First-principles data

With PBE, we obtain for dolomite-type BaSn(BO$_3$)$_2$ a formation energy of -2.39 eV per atom.
With r2SCAN, we obtain for MgTi3N (Pm-3m) a formation energy of -0.78 eV per atom.
Calculations on La$_2$Cd$_2$(CN$_2$)$_5$ (C2/m, no. 12) with r2SCAN yield a formation energy of -0.52 eV per atom.
With r²SCAN+rVV10, we obtain for LiHoP2S6 (P-31c) a formation energy of -1.06 eV per atom.
With r2SCAN, we obtain for RbNi(CN)2Cl (I4/mmm) a formation energy of -0.46 eV per atom.
Calculations on BaFeON (P2$_1$, no. 4) with PBE yield a formation energy of -1.15 eV per atom.
With r2SCAN, we obtain for Gd$_2$BeSi$_2$ (P4/mbm, no. 127) a formation energy of -0.50 eV per atom.
Calculations on MgAu2Sn3 (Pn-3m) with r2SCAN yield a formation energy of -0.24 eV per atom.
Calculations on CrTe$_2$ (chromium ditelluride) (Pa$\bar{3}$, no. 205) with r2SCAN yield a formation energy of -0.31 eV per atom.
Calculations on LiYTe$_2$ (C2/m, no. 12) with HSE06 yield a formation energy of -1.51 eV per atom.
With r2SCAN, we obtain for Sr2CoSbO6 (P-1) a formation energy of -2.23 eV per atom.
With r2SCAN, we obtain for BaFeOSI (C2/m) a formation energy of -1.73 eV per atom.